Relaxed structures from a DFT study of the reaction C2H5* → H* + C2H4(g) (β-hydride elimination; the group's β H atom goes to a surface As atom that is bonded to its site) at a threefold atom at the trench's edge and the dimer atom that it bears (In-C2H5 and bare As) on otherwise clean InAs(001)-β2(2×4)

They can include metastable forms and reference structures, such as a clean host or a free molecule. Learned potentials proposed many of the starting structures, and made any amorphous part.

A slab (As56C2H29In44, net moment 1 μB), relaxed in r2SCAN+rVV10 with the first 56 atoms held:
131
Lattice="17.2042 0 0 0 17.2042 0 0 0 25" pbc="T T F"
H 0.987 0 6
H 3.314 0 6
H 7.615 0 6
H 9.589 0 6
H 11.916 0 6
H 16.217 0 6
H 3.314 4.301 6
H 5.288 4.301 6
H 7.615 4.301 6
H 11.916 4.301 6
H 13.89 4.301 6
H 16.217 4.301 6
H 0.987 8.602 6
H 3.314 8.602 6
H 7.615 8.602 6
H 9.589 8.602 6
H 11.916 8.602 6
H 16.217 8.602 6
H 3.314 12.903 6
H 5.288 12.903 6
H 7.615 12.903 6
H 11.916 12.903 6
H 13.89 12.903 6
H 16.217 12.903 6
As 2.15 0 6.994
As 6.452 0 6.994
As 10.753 0 6.994
As 15.054 0 6.994
As 2.15 4.301 6.994
As 6.452 4.301 6.994
As 10.753 4.301 6.994
As 15.054 4.301 6.994
As 2.15 8.602 6.994
As 6.452 8.602 6.994
As 10.753 8.602 6.994
As 15.054 8.602 6.994
As 2.15 12.903 6.994
As 6.452 12.903 6.994
As 10.753 12.903 6.994
As 15.054 12.903 6.994
In 2.15 2.15 8.514
In 6.452 2.15 8.514
In 10.753 2.15 8.514
In 15.054 2.15 8.514
In 2.15 6.452 8.514
In 6.452 6.452 8.514
In 10.753 6.452 8.514
In 15.054 6.452 8.514
In 2.15 10.753 8.514
In 6.452 10.753 8.514
In 10.753 10.753 8.514
In 15.054 10.753 8.514
In 2.15 15.054 8.514
In 6.452 15.054 8.514
In 10.753 15.054 8.514
In 15.054 15.054 8.514
As 12.897 2.113 9.965
As 4.323 2.175 10.024
As 0.049 2.253 9.964
As 8.619 2.271 10.024
As 8.618 6.345 10.019
As 4.324 6.422 10.028
As 12.897 10.721 9.961
As 4.324 10.791 10.025
As 8.623 10.829 10.034
As 0.049 10.857 9.963
As 8.62 14.948 10.024
As 4.325 15.029 10.028
As 12.971 6.439 10.142
As 17.191 6.414 10.127
As 12.971 15.05 10.132
As 17.193 15.02 10.129
In 8.699 0.01 11.348
In 8.734 8.569 11.388
In 4.38 0.003 11.467
In 16.973 0.128 11.476
In 4.374 8.606 11.451
In 16.954 8.725 11.462
In 13.324 0.079 11.554
In 13.1 4.163 11.629
In 4.416 4.294 11.628
In 13.291 8.69 11.561
In 13.173 12.789 11.588
In 4.432 12.911 11.638
In 17.11 4.23 11.694
In 8.697 4.323 11.72
In 17.131 12.833 11.695
In 8.682 12.89 11.696
As 2.092 0.013 12.844
As 6.569 0.005 12.845
As 2.08 8.619 12.824
As 6.566 8.625 12.837
As 10.956 8.559 12.823
As 10.946 17.193 12.79
As 2.234 4.292 13.2
As 10.859 4.31 13.221
As 2.248 12.913 13.205
As 10.894 12.916 13.208
As 15.169 0.918 13.262
As 15.104 3.422 13.25
As 6.527 4.276 13.307
As 15.163 9.514 13.254
As 15.118 12.015 13.252
As 6.539 12.915 13.326
In 2.898 1.991 14.339
In 10.236 1.991 14.296
In 2.842 6.618 14.301
In 2.875 10.597 14.321
In 10.274 10.595 14.287
In 2.898 15.228 14.324
In 10.191 15.222 14.31
In 10.998 6.619 14.637
In 6.412 6.66 14.575
In 6.51 10.527 14.647
In 6.565 1.899 14.666
In 6.558 15.311 14.656
H 13.64 6.559 15.161
H 12.868 4.244 15.835
As 8.693 7.453 15.765
C 12.803 6.418 15.851
As 8.678 1.253 16.235
As 4.412 7.357 16.229
As 4.436 9.84 16.241
As 8.655 9.842 16.177
As 4.462 15.966 16.246
As 8.654 15.974 16.25
As 4.467 1.245 16.254
C 12.88 5.069 16.553
H 12.816 7.249 16.559
H 13.805 4.973 17.131
H 12.048 4.916 17.243

A slab (As56H25In44, net moment 1 μB), relaxed in r2SCAN+rVV10 with the first 56 atoms held:
125
Lattice="17.2042 0 0 0 17.2042 0 0 0 25" pbc="T T F"
H 0.987 0 6
H 3.314 0 6
H 7.615 0 6
H 9.589 0 6
H 11.916 0 6
H 16.217 0 6
H 3.314 4.301 6
H 5.288 4.301 6
H 7.615 4.301 6
H 11.916 4.301 6
H 13.89 4.301 6
H 16.217 4.301 6
H 0.987 8.602 6
H 3.314 8.602 6
H 7.615 8.602 6
H 9.589 8.602 6
H 11.916 8.602 6
H 16.217 8.602 6
H 3.314 12.903 6
H 5.288 12.903 6
H 7.615 12.903 6
H 11.916 12.903 6
H 13.89 12.903 6
H 16.217 12.903 6
As 2.15 0 6.994
As 6.452 0 6.994
As 10.753 0 6.994
As 15.054 0 6.994
As 2.15 4.301 6.994
As 6.452 4.301 6.994
As 10.753 4.301 6.994
As 15.054 4.301 6.994
As 2.15 8.602 6.994
As 6.452 8.602 6.994
As 10.753 8.602 6.994
As 15.054 8.602 6.994
As 2.15 12.903 6.994
As 6.452 12.903 6.994
As 10.753 12.903 6.994
As 15.054 12.903 6.994
In 2.15 2.15 8.514
In 6.452 2.15 8.514
In 10.753 2.15 8.514
In 15.054 2.15 8.514
In 2.15 6.452 8.514
In 6.452 6.452 8.514
In 10.753 6.452 8.514
In 15.054 6.452 8.514
In 2.15 10.753 8.514
In 6.452 10.753 8.514
In 10.753 10.753 8.514
In 15.054 10.753 8.514
In 2.15 15.054 8.514
In 6.452 15.054 8.514
In 10.753 15.054 8.514
In 15.054 15.054 8.514
As 12.898 2.103 9.965
As 4.324 2.18 10.025
As 0.049 2.253 9.962
As 8.621 2.271 10.027
As 8.622 6.339 10.024
As 4.326 6.424 10.03
As 12.897 10.713 9.964
As 4.323 10.79 10.023
As 8.623 10.824 10.034
As 0.048 10.857 9.963
As 8.619 14.947 10.021
As 4.325 15.035 10.027
As 12.97 6.442 10.145
As 17.193 6.414 10.127
As 12.972 15.046 10.133
As 17.193 15.019 10.128
In 8.7 0.006 11.346
In 8.738 8.565 11.392
In 4.38 0.006 11.468
In 16.973 0.126 11.472
In 4.373 8.611 11.452
In 16.952 8.726 11.463
In 13.333 0.071 11.555
In 13.121 4.159 11.616
In 4.424 4.299 11.631
In 13.277 8.691 11.575
In 13.172 12.783 11.586
In 4.425 12.913 11.627
In 17.117 4.228 11.694
In 8.712 4.322 11.733
In 17.126 12.833 11.694
In 8.679 12.89 11.689
As 2.091 0.017 12.842
As 6.57 0.009 12.845
As 2.079 8.624 12.825
As 6.566 8.628 12.836
As 10.947 17.165 12.783
As 10.952 8.544 12.868
As 15.112 3.416 13.248
As 2.24 4.297 13.201
As 10.894 4.276 13.238
As 2.245 12.916 13.2
As 10.888 12.905 13.204
As 15.174 0.914 13.263
As 6.536 4.281 13.315
As 15.162 9.515 13.255
As 15.116 12.016 13.252
As 6.531 12.921 13.311
In 2.898 1.993 14.338
In 10.231 1.956 14.287
In 2.826 6.624 14.313
In 2.873 10.603 14.32
In 10.237 10.598 14.287
In 2.893 15.229 14.319
In 10.185 15.203 14.311
In 6.381 6.672 14.562
In 6.512 10.543 14.633
In 6.565 1.896 14.672
In 10.988 6.587 14.702
In 6.551 15.308 14.65
As 8.652 7.518 15.815
As 8.678 1.234 16.234
As 4.4 7.371 16.239
As 4.438 9.853 16.238
As 8.632 9.953 16.228
As 4.458 15.962 16.242
As 8.646 15.956 16.249
As 4.465 1.241 16.253
H 8.576 7.098 17.265
